compound, case, functional, remark, result
amorphous SiO2 with 4.1 OH per nm², "reaction O-[C3H9Si]* + MoOF4 → O-MoOF3* + [C3H9Si]F at a full inhibitor layer of (dimethylamino)trimethylsilane (bound by SiMe3(NMe2) + H* → SiC3H9* + C2H7N; 2.8 per nm²), less one molecule per cell,, 1.45 nm² cell, gas at 10 Pa", transition-state theory on optB88-vdW//r²SCAN+rVV10, not checked against measurements; one patch of a glass that a learned potential made; the slab has a lower form; with estimated vibrations, "log k (base 10, k in s⁻¹) for the surface reaction from the adsorbed state at 400 °C 0.7"
amorphous HfO2 with 6.7 OH per nm², "reaction [C4H10N]* + HfCl4 → Cl* + [C4H10N]HfCl3 at a full inhibitor layer of butylamine (bound by BuNH2 + OH* → C4H10N* + H2O; 4.2 per nm²), less one molecule per cell,, 1.19 nm² cell, gas at 10 Pa", transition-state theory on optB88-vdW//r²SCAN+rVV10, "not checked against measurements; from a constrained structure, not a true saddle; one patch of a glass that a learned potential made; the constraint may raise the top; the products lie above the transition state; with estimated vibrations", "log k (base 10, k in s⁻¹) for the surface reaction from the adsorbed state at 250 °C 4.0"
amorphous Si3N4 with 4.3 NH2 and 4.3 NH per 100 Å² of surface, "reaction N-[C4H8O]* + HfCp(NMe2)3 → N-Hf(C5H5)(NMe2)2* + [C4H8O]NMe2* (HfCp(NMe2)3 = (cyclopentadienyl)tris(dimethylamido)hafnium) at a full inhibitor layer of butanal (bound by butanal → C4H8O*; 0.9 per nm²), 1.16 nm² supercell, gas pressure 10 Pa", transition-state theory on ωB97M-V//r²SCAN+rVV10, "not checked against measurements; a structure isn't fully relaxed; from a constrained structure, not a true saddle; its edge-sharing tetrahedra may be unusually reactive; one patch of a glass that a learned potential made; the slab has a lower form; with estimated vibrations", "log k (base 10, k in s⁻¹) for the surface reaction from the adsorbed state at 250 °C -45.3"